At the r²SCAN+U level, monoclinic Mo2 O6 Sc1 in P2_1 shows a zz component of the Sc electric-field-gradient tensor in its principal axis system of 5.09 ×10²¹ V/m², a Sc-site field-gradient asymmetry parameter of 0.26, a Sc quadrupolar coupling constant C_Q (absolute value) of 27.1 MHz and a highest Sc NQR frequency of 5.76 MHz.

At the r²SCAN level, orthorhombic As1 Nb1 in Pnma shows a zz component of the Nb electric-field-gradient tensor in its principal axis system of 3.09 ×10²¹ V/m², a Nb-site field-gradient asymmetry parameter of 0.79, a Nb quadrupolar coupling constant C_Q (absolute value) of 23.9 MHz, a highest Nb NQR frequency of 3.77 MHz, a zz component of the As electric-field-gradient tensor in its principal axis system of -6.32 ×10²¹ V/m² and an As-site field-gradient asymmetry parameter of 0.68.

According to r²SCAN, tetragonal Al1 C1 Cr1 Mn2 in P4/mmm has a zz component of the C electric-field-gradient tensor in its principal axis system of -1.16 ×10²¹ V/m² and a C-site field-gradient asymmetry parameter of 0.51.

At the r²SCAN level, tetragonal In5 Ir1 Th1 in P4/mmm shows a zz component of the Th electric-field-gradient tensor in its principal axis system of -4.69 ×10²¹ V/m², a Th-site field-gradient asymmetry parameter of 0.00, a Th quadrupolar coupling constant C_Q (absolute value) of 353 MHz and a highest Th NQR frequency of 106 MHz.

According to r²SCAN, orthorhombic Au1 Mg1 Rh1 Zn1 in Pmmm has a zz component of the Mg electric-field-gradient tensor in its principal axis system of 1.10 ×10²¹ V/m², a Mg-site field-gradient asymmetry parameter of 0.33, a Mg quadrupolar coupling constant C_Q (absolute value) of 5.28 MHz, a highest Mg NQR frequency of 1.55 MHz, a zz component of the Rh electric-field-gradient tensor in its principal axis system of 2.29 ×10²¹ V/m² and a Rh-site field-gradient asymmetry parameter of 0.91.

According to r²SCAN, SrAu3Sn in I4mm has a zz component of the Sr electric-field-gradient tensor in its principal axis system of -3.42 ×10²¹ V/m², a Sr-site field-gradient asymmetry parameter of 0.00, a Sr quadrupolar coupling constant C_Q (absolute value) of 25.2 MHz and a highest Sr NQR frequency of 4.20 MHz.

At the r²SCAN+rVV10 level, monoclinic Rb2 S5 Sn2 in C2/c shows a zz component of the Rb electric-field-gradient tensor in its principal axis system of -2.86 ×10²¹ V/m², a Rb-site field-gradient asymmetry parameter of 0.75, a Rb quadrupolar coupling constant C_Q (absolute value) of 9.23 MHz, a highest Rb NQR frequency of 5.03 MHz, a zz component of the Sn electric-field-gradient tensor in its principal axis system of -6.20 ×10²¹ V/m² and a Sn-site field-gradient asymmetry parameter of 0.30.

At the r²SCAN level, tetragonal O4 Rh1 Sr2 in I4/mmm shows a zz component of the Sr electric-field-gradient tensor in its principal axis system of -2.80 ×10²¹ V/m², a Sr-site field-gradient asymmetry parameter of 0.00, a Sr quadrupolar coupling constant C_Q (absolute value) of 20.7 MHz, a highest Sr NQR frequency of 3.44 MHz, a zz component of the Rh electric-field-gradient tensor in its principal axis system of -5.97 ×10²¹ V/m² and a Rh-site field-gradient asymmetry parameter of 0.00.

At the r²SCAN level, gunningite (ZnSO4·H2O) shows a zz component of the Zn electric-field-gradient tensor in its principal axis system of 2.38 ×10²¹ V/m², a Zn-site field-gradient asymmetry parameter of 0.28, a Zn quadrupolar coupling constant C_Q (absolute value) of 7.01 MHz, a highest Zn NQR frequency of 2.07 MHz, a zz component of the H electric-field-gradient tensor in its principal axis system of 3.11 ×10²¹ V/m² and a H-site field-gradient asymmetry parameter of 0.07.

At the r²SCAN level, monoclinic In2 La8 Rh1 in C2/m shows a zz component of the Rh electric-field-gradient tensor in its principal axis system of 14.7 ×10²¹ V/m², a Rh-site field-gradient asymmetry parameter of 0.57, a zz component of the In electric-field-gradient tensor in its principal axis system of -5.53 ×10²¹ V/m², an In-site field-gradient asymmetry parameter of 0.97, an In quadrupolar coupling constant C_Q (absolute value) of 103 MHz and a highest In NQR frequency of 15.8 MHz.

At the r²SCAN+rVV10 level, monoclinic Au1 Ca1 Lu1 Te3 in P2_1/m shows a zz component of the Ca electric-field-gradient tensor in its principal axis system of -1.16 ×10²¹ V/m², a Ca-site field-gradient asymmetry parameter of 0.72, a Ca quadrupolar coupling constant C_Q (absolute value) of 1.15 MHz, a highest Ca NQR frequency of 0.233 MHz, a zz component of the Lu electric-field-gradient tensor in its principal axis system of 4.08 ×10²¹ V/m² and a Lu-site field-gradient asymmetry parameter of 0.94.

According to r²SCAN+rVV10, trigonal Cl6 Ge1 Tl1 Y1 in P312 has a zz component of the Tl electric-field-gradient tensor in its principal axis system of -0.081 ×10²¹ V/m², a Tl-site field-gradient asymmetry parameter of 0.00, a zz component of the Y electric-field-gradient tensor in its principal axis system of 0.36 ×10²¹ V/m², an Y-site field-gradient asymmetry parameter of 0.00, a zz component of the Ge electric-field-gradient tensor in its principal axis system of 0.058 ×10²¹ V/m² and a Ge-site field-gradient asymmetry parameter of 0.00.